Simulation summary

- trigonal ScAl$_{2}$N$_{3}$ [P3m1, #156], +1% biaxial strain in the (0001) plane: PBEsol E(ε) − E(0) 2.586 meV/atom, half-trace of the in-plane stress tensor (compression negative) 3.635 GPa
- WMo3S6Se2 [P3m1], +3% biaxial strain in the (0001) plane: GFN1-xTB (tight binding) (remark: doubtful: it relaxed to a cell whose proportions differ from the given one's by over 8%) theoretical bandgap energy 0.07 eV
- tetragonal Cs$_{3}$TiF$_{7}$ [P4/mbm, #127], +1.2% biaxial strain in the (001) plane: PBE unit-cell parameter a 8.768 Å, lattice parameter c 6.296 Å, ρ 3.977 g/cm3, mean nearest-neighbor separation 2.329 Å, minimum first-shell distance around Ti 1.891 Å, longest Ti bond length in the first coordination shell 1.893 Å [observed: unstrained Cs3TiF7 (K3SiF7 type, P4/mbm): a = 8.473, c = 6.313 Å]
- hexagonal CaMg$_{14}$Ta [P$\bar{6}$m2, #187]: PET-OMAD-S (machine-learned potential) volume 22.4 Å³/atom
- trigonal Ge$_{6}$O [P$\bar{3}$1m, #162], at 20 GPa: PET-OMat-S (machine-learned potential) volume 14.7 Å³/atom
- trigonal SnSi$_{5}$C$_{6}$ [P3m1, #156], -2.4% biaxial strain in the (0001) plane: PBE+D3 theoretical bandgap energy 0.49 eV
- orthorhombic CdCoF$_{4}$ [Cmmm, #65], spins alternating (001) planes: rSCAN (remark: doubtful: it includes the strain energy of another functional's geometry) energy relative to the ferromagnetically initialized state -5.28 meV per Co atom
- Ge2Sc2Te5 [P-3m1]: r2SCAN (remark: doubtful) electron effective mass m* 0.52 m₀
- tetragonal Pb$_{2}$ZrTiO$_{6}$ [P4/mmm, #123]: HSE06 theoretical minimum vertical band gap 2.872 eV
- trigonal BaCd$_{2}$P$_{2}$ [P$\bar{3}$m1, #164], -2.4% biaxial strain in the (0001) plane, other dimensions held: PBE softest optical mode frequency at q = 0 (negative if unstable) 69.77 1/cm
- RuCoNi2Si8 [Cmmm]: revPBE DOS near E$_{F}$ (about ±0.4 eV) 0.282 states/eV per atom
- tetragonal AgTe$_{2}$Se [I4/mmm, #139], -4.5% uniaxial strain along [001]: r2SCAN average Fermi velocity 7.254 10⁵ m/s, stress along the uniaxial loading direction (positive for tension) -3.557 GPa